* InGaZnO4 (amorphous), In atom (neighbours O at 2.14, 2.16, 2.24, 2.27, 2.32 and 2.35 Å; nearest metal Zn at 3.15 Å; 3.85 Å from the defect) at an O vacancy (charge +1; the missing O was bonded to 1 In and 3 Ga; nearest metals Ga at 2.0 Å, Ga at 2.3 Å, Ga at 2.4 Å, In at 2.5 Å and Ga at 3.7 Å): HSE06 on r²SCAN geometries (remark: a learned potential made the glass; it may ionize in a larger cell; this form is never the stable one in HSE06) atomic s spin population ρs in the PAW sphere 0.003 electrons, p spin population ρp inside the atom's PAW sphere 0.000 electrons, nd↑ − nd↓ in the atom's PAW sphere 0.000 electrons